Simulation summary

V6Mo3MnCr2 [Cmmm] (+1.2% uniaxial strain along [010]) was studied in DFT (r2SCAN), where its lowest optical phonon at the zone centre (negative if imaginary) equals 149.1 cm⁻¹.